{"formula": "GdMg6Rh3", "sg": "P6/mmm", "xc": "r2SCAN", "E_form [eV per atom]": -0.33}
{"formula": "Al2PtLaGe", "sg": "I4mm, #107", "xc": "PBE", "E_form [eV per atom]": -0.96}
{"formula": "NaO3", "sg": "Imm2", "xc": "PBE", "E_form [eV per atom]": -0.59}
{"formula": "Bi5Cd5Li4", "sg": "R3m, #160", "xc": "r2SCAN+rVV10", "E_form [eV per atom]": -0.24}
{"formula": "InCuPdMn", "sg": "F-43m, #216", "xc": "r2SCAN", "E_form [eV per atom]": -0.30}
{"formula": "Mg(HSO4)2·2H2O", "sg": "P-1, #2", "xc": "r2SCAN+D3", "E_form [eV per atom]": -1.48}
{"formula": "Li4Al3H16B", "sg": "I-4, #82", "xc": "r2SCAN", "E_form [eV per atom]": -0.22}
{"formula": "Al4RuTbGe2", "sg": "R-3m, #166", "xc": "r2SCAN", "E_form [eV per atom]": -0.54}
{"formula": "SmMgN2S", "sg": "P4/nmm", "xc": "r2SCAN+rVV10", "E_form [eV per atom]": -1.36}
{"formula": "Be3Ni2Y", "sg": "P6/mmm, #191", "xc": "r2SCAN", "E_form [eV per atom]": -0.33}
{"formula": "CuF4", "sg": "Cmce, #64", "xc": "r2SCAN", "E_form [eV per atom]": -1.18}
{"formula": "Na2CoCl4", "sg": "Pnma", "xc": "r2SCAN+U+rVV10", "E_form [eV per atom]": -1.63}
{"formula": "Fe7Mn3Mg2O16", "sg": "Cm, #8", "xc": "r2SCAN+U", "E_form [eV per atom]": -1.95}
{"formula": "Ni7Ta2Ti4", "sg": "R-3m, #166", "xc": "r2SCAN", "E_form [eV per atom]": -0.34}
{"formula": "Au3CuNa2", "sg": "R-3m, #166", "xc": "r2SCAN", "E_form [eV per atom]": -0.32}
{"formula": "MgMn3Te4", "sg": "Pmma", "xc": "r2SCAN+rVV10", "E_form [eV per atom]": -0.66}